Calculated properties

According to optB88-vdW, the (100) surface of tetragonal MgLaPdSi2 (I-4m2) (10.4 Å thick) has a density of states N(E) averaged over approximately E_F ± 0.2 eV of 0.397 states/eV per atom.
According to DFT-HSE06, trigonal CoAg (P3m1) has a density of states N(E) averaged over approximately E_F ± 0.2 eV of 0.218 states/eV per atom, a degree of spin polarisation around E_F of -2.79 % and a largest single-site spin moment (m_max) of 2.225 μB.
At the DFT-HSE06 level, the (100) surface of LaRhNiSi2 (P4/nmm) (6.1 Å film) shows a density of states N(E) averaged over approximately E_F ± 0.2 eV of 0.549 states/eV per atom.
At the DFT-r2SCAN level, the (001) surface of Ag2In (Cmcm) (9.6 Å film) shows a density of states N(E) averaged over approximately E_F ± 0.2 eV of 0.339 states/eV per atom.
At the DFT-r2SCAN level, monoclinic BaIrCu (C2/m) shows a density of states N(E) averaged over approximately E_F ± 0.2 eV of 0.362 states/eV per atom.
At the DFT-r2SCAN level, the (110) surface of tetragonal RhBi4 (P4/nbm) (13.3 Å thick) (remark: doubtful) shows a density of states N(E) averaged over approximately E_F ± 0.2 eV of 0.461 states/eV per atom.
According to DFT-PBEsol, the (110) surface of tetragonal Sc2RuIn (P4/mmm) (9.2 Å thick) has a density of states N(E) averaged over approximately E_F ± 0.2 eV of 0.773 states/eV per atom.
At the DFT-HSE06 level, a (001) film of HfZrCuSi4 (about 7 Å thick (on the ordered crystal's own axes)) shows a density of states N(E) averaged over approximately E_F ± 0.2 eV of 0.300 states/eV per atom.
At the mBEEF level, tetragonal NbFeNiGa (I-4m2) shows a density of states N(E) averaged over approximately E_F ± 0.2 eV of 0.341 states/eV per atom and a Fermi-surface average of v_F of 2.085 10⁵ m/s.
At the DFT-r2SCAN level, the (101) surface of tetragonal Y6In3O2 (I4/mmm) (13.7 Å thick) shows a density of states N(E) averaged over approximately E_F ± 0.2 eV of 0.578 states/eV per atom.
According to DFT-PBEsol, a thin (100)-oriented layer of CaFeNiAs2 (~8 Å thick) (remark: not the ground state) has a density of states N(E) averaged over approximately E_F ± 0.2 eV of 0.790 states/eV per atom, a degree of spin polarisation around E_F of -18.86 % and a largest single-site spin moment (m_max) of 1.498 μB.
According to DFT-PBEsol, the (0001) surface of rhombohedral Sc2Hf2Zr (R-3m) (13.0 Å thick) has a density of states N(E) averaged over approximately E_F ± 0.2 eV of 1.779 states/eV per atom.